First-principles data

1. In1 Sb1 Se2 (R$\bar{3}$m): r2SCAN+rVV10 average Bader charge of In 0.69 e, average Bader charge of Sb 0.89 e, average Bader charge of Se -0.79 e
2. Ba3 Fe2 O9 Y1 (P$\bar{3}$m1): r2SCAN+U average Bader charge of Ba 1.58 e, average Bader charge of Y 2.17 e, average Bader charge of Fe 1.95 e, average Bader charge of O -1.20 e
3. Fe4 Pd15 Zn1 (P4/mmm): r2SCAN average Bader charge of Fe 0.85 e, average Bader charge of Pd -0.26 e, average Bader charge of Zn 0.55 e
4. Ca1 Rh2 Zn3 (P6/mmm): r2SCAN average Bader charge of Ca 1.42 e, average Bader charge of Rh -0.83 e, average Bader charge of Zn 0.08 e
5. Pt3 Ti2 Zr3 (P6$_{3}$/mcm): r2SCAN average Bader charge of Zr 1.45 e, average Bader charge of Ti 1.31 e, average Bader charge of Pt -2.32 e
6. Cl5 Na1 Tc1 (C2/c): r2SCAN+rVV10 average Bader charge of Na 0.90 e, average Bader charge of Tc 1.71 e, average Bader charge of Cl -0.52 e
7. TiNb2Se6 (C2/m): r2SCAN+rVV10 average Bader charge of Ti 1.67 e, average Bader charge of Nb 1.61 e, average Bader charge of Se -0.82 e
8. Ag8 Cu1 (Immm): r2SCAN average Bader charge of Cu 0.12 e, average Bader charge of Ag -0.01 e
9. Fe2 Ge2 Ni1 (Pmma): r2SCAN average Bader charge of Fe 0.19 e, average Bader charge of Ni -0.10 e, average Bader charge of Ge -0.14 e
10. Co1 S6 Ta2 (C2/m): r2SCAN+rVV10 average Bader charge of Co 0.63 e, average Bader charge of Ta 2.09 e, average Bader charge of S -0.80 e
11. ScInGeBr6 (P312): r2SCAN+rVV10 average Bader charge of Sc 1.91 e, average Bader charge of In 0.79 e, average Bader charge of Ge 1.03 e, average Bader charge of Br -0.62 e
12. TiFeAs (P-62m): r2SCAN average Bader charge of Ti 1.37 e, average Bader charge of Fe -0.01 e, average Bader charge of As -1.36 e
13. Ag2 Sb1 Sc1 (P4/mmm): r2SCAN average Bader charge of Sc 1.52 e, average Bader charge of Ag -0.32 e, average Bader charge of Sb -0.88 e
14. Ni4 P3 Sc2 (P$\bar{6}$2m): r2SCAN average Bader charge of Sc 1.62 e, average Bader charge of Ni -0.09 e, average Bader charge of P -0.95 e
15. Rh3 V2 (Immm): r2SCAN average Bader charge of V 1.15 e, average Bader charge of Rh -0.77 e
16. La1 Li1 O6 Sr1 Te1 (F$\bar{4}$3m): r2SCAN average Bader charge of Li 0.91 e, average Bader charge of Sr 1.64 e, average Bader charge of La 2.21 e, average Bader charge of Te 3.43 e, average Bader charge of O -1.37 e